Simulation summary

| Compound | Case | Functional | Bond length averaged over the stretching bonds [angstrom] |
|---|---|---|---|
| hydroxylated α-cristobalite SiO2(101) (single silanols, 4.9 OH/nm²) | band of the O-H stretch of hydrogen-bonded OH bonded to Hf and Si (one mode per cell) at the reacting site before the step O-HfCl3* + iPrOH → O-HfCl2(OiPr)* + HCl (earlier: HfCl4 binds at O-H and loses Cl as HCl), 1.6 nm² cell | PBEsol | 0.998 |